Compound; Space group; System; Theory; Remark; Result
a free-standing (101) film of 12 cation layers cut from polar orthorhombic (Pca21) HfO2; -; polar axis c, bare; r2SCAN+rVV10; "the same calculation in HSE06 missed its lab check; it may have no barrier to the lower form; only metastable; the k-mesh can miss a band edge"; "ionization energy from the bulk VBM at the positive polar surface 4.69 eV; bulk-referenced ionization potential of the negatively polarized surface 8.79 eV"
gaseous HfI(NMe2)2; -; name: bis(dimethylamido)iodohafnium; ωB97M-V//ωB97X-D3(BJ); -; "ΔE_relax (cation, neutral geometry → cation geometry) -0.18 eV; E(anion, optimized) − E(anion, neutral geometry) -0.10 eV"
dissociation of SiBrI into SiBr and I in the gas phase; -; -; ωB97M-V//ωB97X-D3(BJ); not checked against measurements; dissociation energy at 0 K 2.88 eV
W-substitutional Ru in freestanding ML 2H-WSe2; -; -; r2SCAN+rVV10; such values missed their lab check; "(+2/+1) CTL above the VBM -0.32 eV; (+2/+1) CTL below the CBM 2.02 eV; charge-state transition energy E(+2/+1) on the absolute vacuum scale -5.66 eV; (+1/0) CTL above the VBM 0.53 eV; (+1/0) CTL below the CBM 1.18 eV; charge-state transition energy E(+1/0) on the absolute vacuum scale -4.82 eV"
unsupported (201) nanosheet comprising 5 cationic layers of antipolar Pbca-ZrO2; -; bare slab, Miller indices for a 10.1 × 5.3 × 5.1 Å cell; r2SCAN+rVV10; not checked against measurements; total energy of the corresponding bulk phase relative to the bulk m-phase (P21/c) 21.0 meV per cation
isolated system of one neutral copper atom and one neutral zirconium atom; -; collision treated classically, repulsive wall only, lowest state found, as a function of relative translational energy; scalar-relativistic MP2; "not checked against measurements; less sure, as one determinant describes the pair poorly"; "momentum-transport cross section for collisions at 100 eV 3.83 Å²; momentum-transport cross section for collisions at 300 eV 2.42 Å²; momentum-transport cross section for collisions at 1000 eV 1.38 Å²; momentum-transport cross section for collisions at 3000 eV 0.735 Å²"
niobium nickel telluride (NbNiTe5); Cmcm, #63; structure optimized with r2SCAN, axes chosen so that c > b > a; r2SCAN+SOC + Boltzmann transport with a constant mean free path; "the same calculation in r2SCAN missed its lab check; without dispersion, so weakly bound layers or chains may lie too far apart; a component's sign depends on the scattering that is assumed; so anisotropic that a polycrystal's value can lie far from the mean"; "weak-field ordinary Hall coefficient at 295 K with the magnetic field along the a axis -44.0 ×10⁻¹⁰ m³/C; weak-field ordinary Hall coefficient at 295 K with the magnetic field along the b axis 7.16 ×10⁻¹⁰ m³/C; low-field ordinary Hall coeff. (295 K, B ∥ c, n-type negative) 9.45 ×10⁻¹⁰ m³/C; ordinary Hall coefficient R0 in the weak-field limit at 295 K, averaged over directions (negative for electron-like carriers) -9.12 ×10⁻¹⁰ m³/C"
aluminum antimonide; -; point defect H(i); r2SCAN+rVV10 with HSE06 band edges; -; "E_ZPL (hole capture, initial charge 0) 1.16 eV; relaxation energy for hole capture in charge state 0 0.34 eV; mean phonon energy Eph for capture of a hole by the 0 charge state 146 meV; crossing-point barrier for nonradiative multiphonon hole capture by the center in charge state 0 0.48 eV; emission bandwidth at room temperature for hole capture by a center of charge 0 0.53 eV"